{"compound": "YNa₂AsO₄", "space_group": "P2/m", "method": "hybrid DFT (HSE06)", "computed direct gap E_g,dir [eV]": 2.959, "median energy of optical transitions [eV]": 7.362}
{"compound": "Bi2S3", "space_group": "P31c", "system": "-1.6% biaxial strain in the (0001) plane", "method": "hybrid DFT (HSE06)", "computed direct gap E_g,dir [eV]": 1.680, "E_strain [meV per atom]": 2.490, "average of the two in-plane principal stresses (tension taken as positive) [GPa]": -0.902, "expt.": "Bi2S3 (Pnma): smallest direct gap 1.7 eV (electrodeposited film)"}
{"compound": "ordered Mg₀.₅Hg₀.₅Se", "space_group": "R3m", "method": "LC-ωPBE", "computed direct gap E_g,dir [eV]": 5.505}
{"compound": "BiMg₄Se₂Cl", "space_group": "I4/mmm", "method": "hybrid DFT (HSE06)", "computed direct gap E_g,dir [eV]": 2.138}